Crystal	Symmetry	Method	Remark	Result
TiNb₂O₃	P4/mmm	r2SCAN+U	-	shear modulus 146 GPa; Young's modulus 367 GPa
Lu₂CN	R-3m	r2SCAN meta-GGA	the magnetic order is undecided	largest atomic moment 0.34 μB; magnetisation 0.10 T; size of the spin polarisation at Fermi level 10 %; lead of parallel spins over the best other order 3 meV per magnetic atom